Computed values

ZrAgCuAl (P4mm, #99) by r2SCAN → average volume per atom 16.5 Å^3/atom